Relaxed structures from a DFT study of the reaction CH3(g) + H* → CH4(g) (abstraction by a radical) at a surface N adatom on H-covered AlN(0001)-2×2 with N adatoms

They can include metastable forms and reference structures, such as a clean host or a free molecule. Learned potentials proposed many of the starting structures, and made any amorphous part.

A slab (Al48B3CF9H18N51, net moment 1 μB), relaxed in r2SCAN+rVV10 with the first 45 atoms held:
130
Lattice="10.7519 0 0 -5.3759 9.3114 0 0 0 27.5" pbc="T T F"
F 3.006 1.156 6
F 8.248 2.026 6
F -0.502 3.026 6
F -2.37 4.259 6
F 2.872 5.129 6
F 4.874 6.13 6
F 3.006 7.363 6
F -2.504 8.233 6
F -0.502 9.234 6
B 3.584 0 6.457
B -1.792 3.104 6.457
B 3.584 6.208 6.457
H 8.96 0 6.987
H 0.896 1.552 6.987
H 6.272 1.552 6.987
H 3.584 3.104 6.987
H 0.896 4.656 6.987
H 6.272 4.656 6.987
H -1.792 6.208 6.987
H -4.48 7.76 6.987
H 0.896 7.76 6.987
N 3.584 0 7.997
N 8.96 0 7.997
N 0.896 1.552 7.997
N 6.272 1.552 7.997
N -1.792 3.104 7.997
N 3.584 3.104 7.997
N 0.896 4.656 7.997
N 6.272 4.656 7.997
N -1.792 6.208 7.997
N 3.584 6.208 7.997
N -4.48 7.76 7.997
N 0.896 7.76 7.997
Al 1.792 0 8.585
Al 7.168 0 8.585
Al -0.896 1.552 8.585
Al 4.48 1.552 8.585
Al 1.792 3.104 8.585
Al 7.168 3.104 8.585
Al -0.896 4.656 8.585
Al 4.48 4.656 8.585
Al -3.584 6.208 8.585
Al 1.792 6.208 8.585
Al -0.896 7.76 8.585
Al 4.48 7.76 8.585
N 7.166 0.001 10.465
N 9.85 1.548 10.466
N 4.483 1.563 10.463
N 1.799 3.116 10.474
N 7.157 3.1 10.476
N -0.888 4.664 10.463
N 4.473 4.653 10.476
N -3.583 6.206 10.466
N 1.793 6.2 10.476
N -0.894 7.749 10.476
N 4.481 7.762 10.465
N -3.584 9.304 10.465
Al 0.895 1.55 11.048
Al 3.596 0.009 11.074
Al 6.258 1.549 11.1
Al -1.79 3.119 11.074
Al 3.602 3.1 11.113
Al 0.884 4.669 11.113
Al 6.258 4.654 11.081
Al -1.787 6.195 11.1
Al 3.589 6.216 11.108
Al 0.902 7.747 11.081
Al 6.261 7.759 11.09
Al 3.589 9.302 11.09
N 0.895 1.551 12.894
N 6.243 4.656 12.942
N 0.91 7.735 12.941
N 3.61 0.017 12.964
N 6.249 1.539 12.985
N -1.791 3.134 12.965
N 3.608 3.09 13.013
N 0.871 4.669 13.011
N -1.791 6.181 12.985
N 3.598 6.232 13.018
N 6.262 7.761 12.965
N 3.59 9.303 12.965
Al 1.799 0.013 13.512
Al -0.888 1.564 13.512
Al 1.783 3.088 13.505
Al 7.151 3.112 13.535
Al 7.15 6.194 13.545
Al -0.88 7.75 13.536
Al 1.789 9.288 13.545
Al 4.477 4.67 13.633
Al 1.804 6.212 13.63
Al 4.487 1.536 13.701
Al -0.913 4.654 13.701
Al 4.499 7.792 13.687
N 1.808 0.044 15.349
N -0.866 1.588 15.349
N 1.761 3.049 15.333
N 7.127 3.121 15.372
N 7.125 6.167 15.387
N -0.861 7.734 15.372
N 1.779 9.252 15.387
N 4.458 4.676 15.53
N 1.815 6.198 15.524
N 4.545 7.87 15.658
N 4.49 1.526 15.806
N -0.924 4.651 15.806
Al 0.884 1.532 15.975
Al 8.889 0.178 16.093
Al 6.466 1.53 16.14
Al 8.846 2.946 16.132
Al 3.477 3.18 16.109
Al 1.014 4.6 16.109
Al 6.273 4.639 16.064
Al -1.907 6.365 16.14
Al -4.289 7.788 16.092
Al 0.88 7.751 16.065
Al -1.871 9.135 16.132
Al 3.607 6.263 16.255
N 8.08 1.546 17.308
N -2.701 7.77 17.308
N 2.307 3.997 17.496
H 0.871 1.51 17.607
H 6.462 4.572 17.675
H 0.734 7.873 17.677
C 3.721 6.504 18.224
H 8.088 1.531 18.321
H -2.719 7.77 18.321
H 2.15 3.722 18.463
H 4.758 6.347 18.548
H 3.465 7.545 18.465
H 3.098 5.892 18.879
